* Ba2CdZnO2S2 (P3m1), (11-20) surface, 4.1 Å film: HSE06 calculated bandgap energy 3.54 eV
* La2PdAs(001) (No. 63), 6.5 Å thick: HSEsol calculated bandgap energy 0.00 eV
* MgCd4S3Se2 (No. 160): HSE06 calculated bandgap energy 1.74 eV
* TlPS3 (Immm), (110) surface, 20.5 Å film: HISS (remark: doubtful: the k-points may have missed a band edge, or a crossing of bands) calculated bandgap energy 3.39 eV
* TaMoN(11-20) (No. 160), 5.9 Å thick: HSE06 calculated bandgap energy 0.00 eV
* YPdAs(100) (No. 62), 3.5 Å thick: HSE06 calculated bandgap energy 0.43 eV
* KNa2YBr6 (No. 146): PBEsol calculated bandgap energy 4.49 eV
* HfV2SnS8 (No. 6), 2D sheet, 1 layer thick: r2SCAN calculated bandgap energy 0.00 eV
* Sn2TeS6 (No. 162), 2D sheet, 1 layer thick: HSE06+D3 calculated bandgap energy 1.79 eV
* BaGdO3 (No. 167): PBEsol calculated bandgap energy 0.00 eV
* CoNi5Cu4 (P4/mmm): r2SCAN calculated bandgap energy 0.00 eV
* Cu2HfSe3 (No. 11), 2D sheet, 1 layer thick: LDA calculated bandgap energy 0.32 eV